First-principles data

Within vdW-DF3-opt2, TaSeS2 in P21/m, No. 11 is found to have an enthalpy of formation of -0.84 eV per atom.
Within LDA, EuBa2S6 in C2, No. 5 is found to have an absorption length at 30.4 nm (TDDFT) of 67.3 nm, an absorption length at 58.4 nm (TDDFT) of 9.7 nm, a TDDFT reflectance at 30.4 nm of 0.55 %, a TDDFT reflectance at 58.4 nm of 10.3 % and an attenuation length at λ = 30.4 nm normalized to its value at λ = 58.4 nm of 7.0.